Calculated properties

Within r2SCAN+SOC, hole transport in CoTiP in Pnma, No. 62 (remark: The undoped crystal's own electrons and holes change the coefficient by 10 μV/K or more up to 10²¹ per cm³ at 300 K, up to 10²¹ at 600 K and up to 10²¹ at 900 K, and the second set's often at heavier doping and lower temperature too. Those values, of which some even have their sign reversed, hang on the overlap, and on giving electrons and holes the same relaxation time. r2SCAN can close a real gap. HSE06 gives these bands no gap) is found to have a Seebeck coefficient at 900 K (doping 1e+18 per cm³) of -9 μV/K, a Seebeck coefficient at 900 K (doping 1e+19 per cm³) of -9 μV/K, a Seebeck coefficient at 900 K (doping 1e+20 per cm³) of -6 μV/K and a Seebeck coefficient at 900 K (doping 1e+21 per cm³) of 20 μV/K. Within r2SCAN+SOC, hole transport in Ruddlesden-Popper Cd2Rb3Cl7 is found to have a Seebeck coefficient at 900 K (doping 1e+18 per cm³) of 783 μV/K, a Seebeck coefficient at 900 K (doping 1e+19 per cm³) of 584 μV/K, a Seebeck coefficient at 900 K (doping 1e+20 per cm³) of 386 μV/K and a Seebeck coefficient at 900 K (doping 1e+21 per cm³) of 183 μV/K. Within r2SCAN+SOC, conduction electrons in PtCs2 in P6_3/mmc, No. 194 is found to have a Seebeck coefficient at 900 K (doping 1e+18 per cm³) of -767 μV/K, a Seebeck coefficient at 900 K (doping 1e+19 per cm³) of -570 μV/K, a Seebeck coefficient at 900 K (doping 1e+20 per cm³) of -372 μV/K and a Seebeck coefficient at 900 K (doping 1e+21 per cm³) of -175 μV/K. Conduction electrons in Bi3TeO9B in P6_3, No. 173 was studied in r2SCAN+SOC, where its Seebeck coefficient at 900 K (doping 1e+18 per cm³) equals -644 μV/K, its Seebeck coefficient at 900 K (doping 1e+19 per cm³) equals -446 μV/K, its Seebeck coefficient at 900 K (doping 1e+20 per cm³) equals -251 μV/K and its Seebeck coefficient at 900 K (doping 1e+21 per cm³) equals -75 μV/K. Within HSE06+SOC, holes in In2Sn3S7 in P21/m is found to have a Seebeck coefficient at 900 K (doping 1e+18 per cm³) of 482 μV/K, a Seebeck coefficient at 900 K (doping 1e+19 per cm³) of 424 μV/K, a Seebeck coefficient at 900 K (doping 1e+20 per cm³) of 231 μV/K and a Seebeck coefficient at 900 K (doping 1e+21 per cm³) of 81 μV/K. Within r2SCAN+SOC, holes in Ba2ZnSi2O7 in C2/c is found to have a Seebeck coefficient at 900 K (doping 1e+18 per cm³) of 794 μV/K, a Seebeck coefficient at 900 K (doping 1e+19 per cm³) of 596 μV/K, a Seebeck coefficient at 900 K (doping 1e+20 per cm³) of 398 μV/K and a Seebeck coefficient at 900 K (doping 1e+21 per cm³) of 200 μV/K. Within r2SCAN+SOC, conduction electrons in MgBa4Si2N6 in Fddd, No. 70 is found to have a Seebeck coefficient at 900 K (doping 1e+18 per cm³) of -676 μV/K, a Seebeck coefficient at 900 K (doping 1e+19 per cm³) of -478 μV/K, a Seebeck coefficient at 900 K (doping 1e+20 per cm³) of -282 μV/K and a Seebeck coefficient at 900 K (doping 1e+21 per cm³) of -105 μV/K. Within HSE06+SOC, hole transport in ThNaKF6 in P-3, No. 147 (remark: The holes are so heavy that they may hop rather than move in bands, which the calculation assumes) is found to have a Seebeck coefficient at 900 K (doping 1e+18 per cm³) of 869 μV/K, a Seebeck coefficient at 900 K (doping 1e+19 per cm³) of 671 μV/K, a Seebeck coefficient at 900 K (doping 1e+20 per cm³) of 472 μV/K and a Seebeck coefficient at 900 K (doping 1e+21 per cm³) of 272 μV/K. Within r2SCAN+SOC, holes in Ba3MgGe2 in Ibam (remark: The undoped crystal's own electrons and holes change the coefficient by 10 μV/K or more up to 10¹⁹ per cm³ at 600 K and up to 10²⁰ at 900 K, and the second set's often at heavier doping and lower temperature too. Those values, of which some even have their sign reversed, hang on the gap, and on giving electrons and holes the same relaxation time. r2SCAN usually makes a gap too narrow. HSE06 gives these bands a gap of 0.46 eV) is found to have a Seebeck coefficient at 900 K (doping 1e+18 per cm³) of -89 μV/K, a Seebeck coefficient at 900 K (doping 1e+19 per cm³) of -41 μV/K, a Seebeck coefficient at 900 K (doping 1e+20 per cm³) of 238 μV/K and a Seebeck coefficient at 900 K (doping 1e+21 per cm³) of 142 μV/K. Conduction electrons in alpha'-Sr2SiO4 in Pnma, No. 62 was studied in HSE06+SOC, where its Seebeck coefficient at 900 K (doping 1e+18 per cm³) equals -530 μV/K, its Seebeck coefficient at 900 K (doping 1e+19 per cm³) equals -333 μV/K and its Seebeck coefficient at 900 K (doping 1e+20 per cm³) equals -152 μV/K. Within HSE06+SOC, conduction electrons in Mg2OSe in Pmmn, No. 59 is found to have a Seebeck coefficient at 900 K (doping 1e+18 per cm³) of -516 μV/K, a Seebeck coefficient at 900 K (doping 1e+19 per cm³) of -325 μV/K and a Seebeck coefficient at 900 K (doping 1e+20 per cm³) of -179 μV/K. Electrons in YbCuSb in P63/mmc was studied in r2SCAN+SOC (remark: The undoped crystal's own electrons and holes change the coefficient by 10 μV/K or more up to 10²¹ per cm³ at 300 K, up to 10²¹ at 600 K and up to 10²¹ at 900 K, and the second set's often at heavier doping and lower temperature too. Those values hang on the overlap, and on giving electrons and holes the same relaxation time. r2SCAN can close a real gap), where its Seebeck coefficient at 900 K (doping 1e+18 per cm³) equals -80 μV/K, its Seebeck coefficient at 900 K (doping 1e+19 per cm³) equals -80 μV/K, its Seebeck coefficient at 900 K (doping 1e+20 per cm³) equals -79 μV/K and its Seebeck coefficient at 900 K (doping 1e+21 per cm³) equals -76 μV/K. Hole transport in AuSeO3 in P-1, No. 2 was studied in r2SCAN+SOC (remark: The undoped crystal's own electrons and holes change the coefficient by 10 μV/K or more up to 10¹⁸ per cm³ at 900 K, and the second set's often at heavier doping and lower temperature too. Those values hang on the gap, and on giving electrons and holes the same relaxation time. r2SCAN usually makes a gap too narrow. HSE06 gives these bands a gap of 2.17 eV), where its Seebeck coefficient at 900 K (doping 1e+18 per cm³) equals 442 μV/K, its Seebeck coefficient at 900 K (doping 1e+19 per cm³) equals 588 μV/K, its Seebeck coefficient at 900 K (doping 1e+20 per cm³) equals 396 μV/K and its Seebeck coefficient at 900 K (doping 1e+21 per cm³) equals 195 μV/K. Conduction electrons in Na3RhN6O12 in R-3m, No. 166 was studied in r2SCAN+SOC (remark: The electrons are so heavy that they may hop rather than move in bands, which the calculation assumes), where its Seebeck coefficient at 900 K (doping 1e+18 per cm³) equals -836 μV/K, its Seebeck coefficient at 900 K (doping 1e+19 per cm³) equals -638 μV/K, its Seebeck coefficient at 900 K (doping 1e+20 per cm³) equals -439 μV/K and its Seebeck coefficient at 900 K (doping 1e+21 per cm³) equals -238 μV/K. Conduction electrons in chalcopyrite-type ZnSiP2 was studied in HSE06+SOC, where its Seebeck coefficient at 900 K (doping 1e+18 per cm³) equals -633 μV/K, its Seebeck coefficient at 900 K (doping 1e+19 per cm³) equals -436 μV/K, its Seebeck coefficient at 900 K (doping 1e+20 per cm³) equals -248 μV/K and its Seebeck coefficient at 900 K (doping 1e+21 per cm³) equals -98 μV/K. Hole transport in Cu2BaSiS4 in I222, No. 23 was studied in r2SCAN+SOC, where its Seebeck coefficient at 900 K (doping 1e+18 per cm³) equals 587 μV/K, its Seebeck coefficient at 900 K (doping 1e+19 per cm³) equals 390 μV/K, its Seebeck coefficient at 900 K (doping 1e+20 per cm³) equals 202 μV/K and its Seebeck coefficient at 900 K (doping 1e+21 per cm³) equals 64 μV/K.